Computed values

Task: estimate the r2SCAN+rVV10 result for the reaction BCl3(g) → BCl2* + Cl* (dissociative adsorption; BCl2 goes to the Ge atom and Cl to the Sn atom) at neighbouring atoms of two dimers in one row (bare Ge and bare Sn) on Ge(001)-(2×1):H surface, apart from the reacting sites (periodic surface cell, 2.56 nm²).
Answer: B-Ge bond length of the newly formed bond in the product 2.04 Å and Cl-Sn bond length of the newly formed bond in the product 2.37 Å